Compound, Space group, System, Functional, Result
Ag2HgBr4, I-42m, "neutral Br-on-Hg antisite, 35-atom cell", r2SCAN, average outward relaxation of the first-neighbor shell around the defect 0.359 Å; maximum displacement of a host atom from its unrelaxed position 0.597 Å
trigonal InAl3As2Sb2(11-20) surface, P3m1, 4.2 Å film, HSE06, mean nearest-neighbour distance 2.510 Å; geometric slab thickness excluding atomic radii 3.224 Å; minimum atomic pair distance r_min 2.393 Å
rhombohedral ScHfN2, R-3m, -, PBEsol, density of states within about 0.4 eV of the Fermi energy 0.210 states/eV per atom
rhombohedral Ba2Bi2NiTe2O12, R-3, -, N12-SX, calculated E_g 4.47 eV